DFT results

Hf2FeCoNi2GaAl (Pmm2, No. 25), with the lattice vectors of Ti2FeCoNi2GaAl; PBEsol; density of electronic states g(E) within roughly 0.2 eV on either side of the Fermi level: 0.691 states/eV per atom; spin polarisation near the Fermi level: 0.75 %; max. atomic spin moment ms: 0.114 μB
MgLa2CoAg (P4/mmm, No. 123); SCAN; density of electronic states g(E) within roughly 0.2 eV on either side of the Fermi level: 0.598 states/eV per atom
Ge2Sn3C3 (Pm, No. 6); LDA; density of electronic states g(E) within roughly 0.2 eV on either side of the Fermi level: 0.051 states/eV per atom
Na2Ga2S3Se (R3m, No. 160); LDA; density of electronic states g(E) within roughly 0.2 eV on either side of the Fermi level: 0.680 states/eV per atom
Y5C (R-3m), -1.2% uniaxial strain along [1-100]; PBEsol; density of electronic states g(E) within roughly 0.2 eV on either side of the Fermi level: 1.042 states/eV per atom; energy relative to the unstrained structure: 1.171 meV/atom; stress along the uniaxial loading direction (positive for tension): -1.074 GPa
NbAu6Ag (C2/m, No. 12), ε = -3.6% along [001], all other strain components zero; WC; density of electronic states g(E) within roughly 0.2 eV on either side of the Fermi level: 0.450 states/eV per atom
CuIn3Bi3 (Fmm2, No. 42); HSEsol; density of electronic states g(E) within roughly 0.2 eV on either side of the Fermi level: 0.411 states/eV per atom
V7Mo2 (C2/m, No. 12), 2 GPa; MS0; density of electronic states g(E) within roughly 0.2 eV on either side of the Fermi level: 1.365 states/eV per atom
L12 Fe3Pt (Pm-3m); LDA (remark: doubtful: the cells may differ in a second way, such as a distortion that only some of them made, so their differences needn't come from the stated change); density of electronic states g(E) within roughly 0.2 eV on either side of the Fermi level: 1.306 states/eV per atom
KHg4Bi3 (P4/mmm, No. 123), under biaxial strain of -1.5% in the (001) plane; HSE06 (remark: doubtful); density of electronic states g(E) within roughly 0.2 eV on either side of the Fermi level: 0.309 states/eV per atom
La2SnO (P4/nmm); HSE06; density of electronic states g(E) within roughly 0.2 eV on either side of the Fermi level: 0.155 states/eV per atom
Ti2CoSi2 (P4/mbm, No. 127); r2SCAN; density of electronic states g(E) within roughly 0.2 eV on either side of the Fermi level: 0.461 states/eV per atom
Cu3NS4 (I-42m, No. 121); BEEF-vdW; density of electronic states g(E) within roughly 0.2 eV on either side of the Fermi level: 0.386 states/eV per atom
LaNiSn (P63/mmc, No. 194); PBEsol; density of electronic states g(E) within roughly 0.2 eV on either side of the Fermi level: 1.082 states/eV per atom
La3Zn4Si2 (P-62m, No. 189); r2SCAN; density of electronic states g(E) within roughly 0.2 eV on either side of the Fermi level: 0.520 states/eV per atom; shear modulus (VRH average): 22.43 GPa; aggregate Young's modulus Y (VRH): 60.49 GPa; second-order elastic constant C11: 71.77 GPa; second-order elastic constant C12: 58.77 GPa; second-order elastic constant C13: 56.58 GPa
Ga2Al2N3P (R3m, No. 160); PBEsol; density of electronic states g(E) within roughly 0.2 eV on either side of the Fermi level: 0.118 states/eV per atom
ScSi2 (Cmcm), +1.5% shear strain between [010] and [100]; HSEsol; density of electronic states g(E) within roughly 0.2 eV on either side of the Fermi level: 0.289 states/eV per atom; energy relative to the unstrained structure: 1.134 meV/atom; shear stress component: 1.454 GPa
Hf2VS2Se4 (Cm, No. 8), under biaxial strain of -1% in the (001) plane; vdW-DF2; density of electronic states g(E) within roughly 0.2 eV on either side of the Fermi level: 0.464 states/eV per atom; spin polarisation near the Fermi level: 78.31 %; max. atomic spin moment ms: 1.162 μB
MgY2Ag (P4mm, No. 99); rSCAN; density of electronic states g(E) within roughly 0.2 eV on either side of the Fermi level: 1.234 states/eV per atom; average Fermi velocity: 2.551 10⁵ m/s
Rh4CoAl5 (P4/mmm, No. 123); LDA; density of electronic states g(E) within roughly 0.2 eV on either side of the Fermi level: 0.284 states/eV per atom; max. atomic spin moment ms: 0.053 μB
UAgAl (P63/mmc, No. 194); PBEsol+SOC; density of electronic states g(E) within roughly 0.2 eV on either side of the Fermi level: 1.558 states/eV per atom; max. atomic spin moment ms: 2.245 μB; maximum absolute site-resolved orbital moment m_orb: 1.090 μB
ZnNbF6 (Fm-3m, No. 225), under biaxial strain of -1% in the (001) plane; TM (remark: doubtful: the average over energy may be far from the value at the Fermi level itself, and can even change the other way); density of electronic states g(E) within roughly 0.2 eV on either side of the Fermi level: 1.824 states/eV per atom
Na2TcFCl5 (I4mm, No. 107); PBEsol; density of electronic states g(E) within roughly 0.2 eV on either side of the Fermi level: 1.067 states/eV per atom
YLuAu6 (Pmm2, No. 25), ε = +1.5% along [001], all other strain components zero; r2SCAN; density of electronic states g(E) within roughly 0.2 eV on either side of the Fermi level: 0.316 states/eV per atom; energy relative to the unstrained structure: 2.544 meV/atom; stress along the uniaxial loading direction (positive for tension): 2.701 GPa
VTi2S2Se4 (P3m1, No. 156); r2SCAN; density of electronic states g(E) within roughly 0.2 eV on either side of the Fermi level: 0.126 states/eV per atom; spin polarisation near the Fermi level: 49.64 %; max. atomic spin moment ms: 1.188 μB
V3Al (Pm-3n); BEEF-vdW (remark: doubtful: the cell's symmetry or starting geometry may have kept it from a lower structure); density of electronic states g(E) within roughly 0.2 eV on either side of the Fermi level: 1.995 states/eV per atom
Ca2Pt6Si (C2/m); EV93; density of electronic states g(E) within roughly 0.2 eV on either side of the Fermi level: 0.337 states/eV per atom
HfMoN2 (P-6m2); SCAN; density of electronic states g(E) within roughly 0.2 eV on either side of the Fermi level: 0.350 states/eV per atom
Os2Fe4GaSn (Amm2, No. 38); LAK; density of electronic states g(E) within roughly 0.2 eV on either side of the Fermi level: 0.419 states/eV per atom; spin polarisation near the Fermi level: -22.02 %; max. atomic spin moment ms: 2.904 μB
Sc2TiIn (P4/mmm, No. 123), with the lattice vectors of Sc2ZrIn; r2SCAN; density of electronic states g(E) within roughly 0.2 eV on either side of the Fermi level: 1.137 states/eV per atom; average Fermi velocity: 2.890 10⁵ m/s; shear modulus (VRH average): 33.55 GPa; aggregate Young's modulus Y (VRH): 84.39 GPa; second-order elastic constant C11: 107.0 GPa; second-order elastic constant C12: 14.88 GPa
Hf5Al2C3 (R-3m, No. 166); PBEsol; density of electronic states g(E) within roughly 0.2 eV on either side of the Fermi level: 0.241 states/eV per atom
NiAgF4 (C2/m, No. 12), with the lattice vectors of PdAgF4; r2SCAN (remark: doubtful: the cells may be in different spin or electronic states, so their differences needn't come from the stated change); density of electronic states g(E) within roughly 0.2 eV on either side of the Fermi level: 0.511 states/eV per atom